With HSE06+D3(BJ), we obtain for Ta$_2$WS$_5$Te (No. 8) (remark: doubtful) a calculated lowest direct bandgap of 0.366 eV.
Calculations on AuYS$_2$ (No. 166) with evGW0@PBEsol yield a calculated lowest direct bandgap of 3.790 eV.